Simulation summary

Mo diffusion along the coincidence interface of Ir(111) with O-terminated α-quartz SiO2(0001), matched at 13:4 surface cells, rotated by 13.9°, SiO2 strained by -0.4% and -0.4% by DFT-r2SCAN (remark: this method missed its lab check; an idealized interface; metastable, as the host can rebuild around the defect) => Mo interstitial(cy) energy relative to the Mo ground-state configuration there 0.54 eV